## Au₁₅Cu₃₀K₁₄ (P4/mmm), wavelength: 633, thickness: 10
PBEsol results
yellowness (b*): -10
CIE 1976 a,b chroma: 10
solar absorptivity of a planar surface: 49 %
visible light transmission (VLT) at 10 nm film thickness: 40 %
bandwidth of hyperbolic dispersion: 0.05 eV
polarization-dependent reflectance difference (633 nm): 7 points

## Cu₃Ge₁₅O₂₆ (Pm), wavelength: 555, thickness: 200
r²SCAN results
yellowness (b*): 0.0
CIE 1976 a,b chroma: 9
solar absorptivity of a planar surface: 75 %
visible light transmission (VLT) at 200 nm film thickness: 4 %
bandwidth of hyperbolic dispersion: 0.02 eV
polarization-dependent reflectance difference (555 nm): 13 points

## La4Al3 (P6/mmm), wavelength: 350, thickness: 10
PBEsol results
yellowness (b*): 2
CIE 1976 a,b chroma: 2
solar absorptivity of a planar surface: 29 %
visible light transmission (VLT) at 10 nm film thickness: 17 %
bandwidth of hyperbolic dispersion: 0.00 eV
polarization-dependent reflectance difference (350 nm): 4 points

## Ca₈Pd (Fm3̄m), wavelength: 633, thickness: 10
PBEsol results
yellowness (b*): 11
CIE 1976 a,b chroma: 11
solar absorptivity of a planar surface: 30 %
visible light transmission (VLT) at 10 nm film thickness: 61 %
bandwidth of hyperbolic dispersion: 0.00 eV
polarization-dependent reflectance difference (633 nm): 0 points

## Sr3LaCo2H12 (Pn-3m), wavelength: 555, thickness: 200
r²SCAN results
yellowness (b*): 10
CIE 1976 a,b chroma: 11
solar absorptivity of a planar surface: 80 %
visible light transmission (VLT) at 200 nm film thickness: 2 %
bandwidth of hyperbolic dispersion: 0.00 eV
polarization-dependent reflectance difference (555 nm): 0 points

## FeSb₂Y₆ (P6̄2m), wavelength: 555, thickness: 10
r²SCAN results
yellowness (b*): 6
CIE 1976 a,b chroma: 6
solar absorptivity of a planar surface: 52 %
visible light transmission (VLT) at 10 nm film thickness: 38 %
bandwidth of hyperbolic dispersion: 0.00 eV
polarization-dependent reflectance difference (555 nm): 5 points

## Al₂₈P₂₁Si₆ (P4̄m2), wavelength: 555, thickness: 200
r²SCAN results
yellowness (b*): 0.0
CIE 1976 a,b chroma: 3
solar absorptivity of a planar surface: 66 %
visible light transmission (VLT) at 200 nm film thickness: 0.00 %
bandwidth of hyperbolic dispersion: 0.23 eV
polarization-dependent reflectance difference (555 nm): 24 points

## CsCuNdTe₃ (Cmcm), wavelength: 1550, thickness: 10
r²SCAN results
yellowness (b*): -12
CIE 1976 a,b chroma: 12
solar absorptivity of a planar surface: 73 %
visible light transmission (VLT) at 10 nm film thickness: 78 %
bandwidth of hyperbolic dispersion: 0.57 eV
polarization-dependent reflectance difference (1550 nm): 62 points

## IrTa (P4/mmm), wavelength: 1000, thickness: 10
PBEsol results
yellowness (b*): -6
CIE 1976 a,b chroma: 6
solar absorptivity of a planar surface: 38 %
visible light transmission (VLT) at 10 nm film thickness: 16 %
bandwidth of hyperbolic dispersion: 0.00 eV
polarization-dependent reflectance difference (1000 nm): 0 points

## Sr4V3C3Cl4F4 (Cmcm), wavelength: 555, thickness: 200
r²SCAN results
yellowness (b*): 2
CIE 1976 a,b chroma: 2
solar absorptivity of a planar surface: 76 %
visible light transmission (VLT) at 200 nm film thickness: 3 %
bandwidth of hyperbolic dispersion: 0.04 eV
polarization-dependent reflectance difference (555 nm): 0 points

## AgTe₂ (P3̄m1), wavelength: 633, thickness: 10
r²SCAN+D4 results
yellowness (b*): 0.0
CIE 1976 a,b chroma: 1
solar absorptivity of a planar surface: 16 %
visible light transmission (VLT) at 10 nm film thickness: 29 %
bandwidth of hyperbolic dispersion: 0.00 eV
polarization-dependent reflectance difference (633 nm): 6 points

## Cu₃Ge₁₈O₃₂ (Cm), wavelength: 555, thickness: 200
r²SCAN results
yellowness (b*): -1
CIE 1976 a,b chroma: 6
solar absorptivity of a planar surface: 78 %
visible light transmission (VLT) at 200 nm film thickness: 6 %
bandwidth of hyperbolic dispersion: 0.00 eV
polarization-dependent reflectance difference (555 nm): 14 points